{"compound": "Cd4HgSe2Te3", "space_group": "Cm, monoclinic", "system": "As_Te (site 2 of 3), 1 in every 9 substituted", "method": "DFT-HSE06", "remark": "doubtful", "total magnetic moment per cell [Bohr magnetons]": 0.000, "maximum local spin moment [Bohr magnetons]": 0.000}
{"compound": "Ga2NiRh4Y", "space_group": "P4/mmm, tetragonal", "system": "Ga_Y⁰, supercell size: 32 atoms, reference: pure elements", "method": "DFT-PBEsol", "ΔEf [eV]": 0.60}